First-principles data

Crystal & Symmetry & Theory & Remark & Total magnetic moment per atom [Bohr magnetons per atom] \\
\hline
Bi10Se3 & R-3m & rev-vdW-DF2 & - & 0.00 \\
α-magnesium sesquicarbide & - & hybrid DFT (HSE06) & - & 0.00 \\
Ag₂CdSiSe₄ & I4̄2m & r2SCANh & - & 0.00 \\
Sc₄CoRu & I422 & DFT (r2SCAN) & - & 0.00 \\
MnRhSb₆ & C2/m & DFT (r2SCAN) & - & 0.00 \\
SrLaSn₆ & R3̄m & DFT (r2SCAN) & - & 0.00 \\
GeV₂O₇ & Pa3̄ & hybrid DFT (HSE06) & - & 0.00 \\
Cu₂HgSnSeS₃ & Cm & optB86b-vdW & - & 0.00 \\
ZnNiF₆ & R3̄ & DFT (r2SCAN) & - & 0.00 \\
Ba3Sc2O6 & I4/mmm & hybrid DFT (HSE06) & - & 0.00 \\
testibiopalladite (PdSbTe) & - & rev-vdW-DF2 & - & 0.00 \\
YAu₆Si₂ & P4/mmm & DFT (r2SCAN) & - & 0.00 \\
monoclinic ScOF & P21/c & r2SCAN0 & - & 0.00 \\
Ca₂Cr₂O₅ & Ima2 & r2SCAN+U & - & 0.00 \\
NiNb₂O₄(SO₃)₂ & P1̄ & r2SCAN+U & - & 0.00 \\
Sc2Te3 & R-3c & DFT (r2SCAN) & - & 0.00 \\
SrPd₃O₄ & Pm3̄n & DFT (r2SCAN) & - & 0.00 \\
Re₁₇Fe₁₂ & I4̄3m & DFT (r2SCAN) & the magnetic order is undecided & 1.06 \\
copper indium telluride & I4̄2d & HSEsol & - & 0.00 \\
BaSrTa₂O₇ & Immm & DFT (r2SCAN) & - & 0.00 \\
Sr₆ScGa(BO₃)₆ & R3̄ & r2SCANh & - & 0.00 \\
CdBe₄Te₅ & I4̄m2 & r2SCAN+rVV10 & - & 0.00 \\
HgGa4Sb4Te & R3m & DFT (r2SCAN) & - & 0.00 \\
MgSn2O3 & Cmcm & HSE06+D3 & - & 0.00 \\
rock-salt RbBr & Fm-3m & DFT (r2SCAN) & - & 0.00 \\
FePd₂Pt₅ & I4/mmm & DFT (r2SCAN) & - & 0.74 \\
germanium disulfide & P4₂/nmc & HSE06+D3 & - & 0.00 \\
CePd₂Ga₃ & P6/mmm & DFT (r2SCAN) & the magnetic order is undecided & 0.00 \\
CaSnI₄ & C2/m & hybrid DFT (HSE06) & - & 0.00 \\
Bi₂Ge₃O₉ & P6₃/m & r2SCAN+rVV10 & - & 0.00 \\
Nd3CuO & Cmcm & DFT (r2SCAN) & 4f moments left out & 0.05 \\
Ca5Pd6Ge6 & Im-3m & DFT (r2SCAN) & - & 0.00 \\